Simulation summary

DFT (r2SCAN) gives ScTa2Ir9 (space group P4/mmm, tetragonal) a mean interband ε2 from 800 to 2500 nm of 31.

DFT (r2SCAN) gives LaCoNiSi2 (space group I-4m2) a mean interband ε2 from 800 to 2500 nm of 20.

DFT (r2SCAN) gives LiBaCu2P2 (space group P-3m1) a mean interband ε2 from 800 to 2500 nm of 11.

DFT (r2SCAN) gives SrIr3Si7 (space group R-3c, rhombohedral) a mean interband ε2 from 800 to 2500 nm of 15.

DFT (r2SCAN) gives Ti3Zn5 (space group I4/mmm, tetragonal) a mean interband ε2 from 800 to 2500 nm of 32.

DFT (r2SCAN) gives Sc2AlSn2 (space group Immm, orthorhombic) a mean interband ε2 from 800 to 2500 nm of 27.

DFT (r2SCAN) gives Fe2GaSi (space group P4/mmm, tetragonal) a mean interband ε2 from 800 to 2500 nm of 8.1.

DFT (r2SCAN) gives CrFe2Co (space group P4/mmm, tetragonal) a mean interband ε2 from 800 to 2500 nm of 24.

DFT (r2SCAN) gives Zr3Ti (space group P63/mmc, hexagonal) a mean interband ε2 from 800 to 2500 nm of 46.

DFT (r2SCAN) predicts that Zr2Sb (space group Pnma, orthorhombic) has a mean interband ε2 from 800 to 2500 nm of 35.

DFT (r2SCAN) predicts that HfZrPd4In2 (space group P-6m2) has a mean interband ε2 from 800 to 2500 nm of 22.

r²SCAN+rVV10 gives Sr2Ag4SnSb3 (space group P-4m2, tetragonal) a mean interband ε2 from 800 to 2500 nm of 21.

DFT (r2SCAN) gives PdAg2Au4 (space group Cmmm, orthorhombic) a mean interband ε2 from 800 to 2500 nm of 18.

DFT (r2SCAN) predicts that Cu2TiSb (space group P4/mmm, tetragonal) has a mean interband ε2 from 800 to 2500 nm of 21.

DFT (r2SCAN) gives ScNb4Mn5 (space group P4/mmm, tetragonal) a mean interband ε2 from 800 to 2500 nm of 40.

DFT (r2SCAN) predicts that RhPdAl4 (space group C2/m) has a mean interband ε2 from 800 to 2500 nm of 17.